Simulation summary

DFT-PBEsol gives the band of the antisymmetric C-H stretch of CH3 bonded to Si (10 modes per cell) at the reacting site after the step O-H* + SiMe3(NMe2) → O-SiMe3* + HNMe2 on α-cristobalite SiO2(101) with 2.4 OSiMe3 and 2.4 OH per nm² (1.6 nm² cell) (remark: not checked against measurements; one of several forms of this termination; the product may have lower forms) an IR intensity per cell with the field normal to the surface of 6.5 km/mol.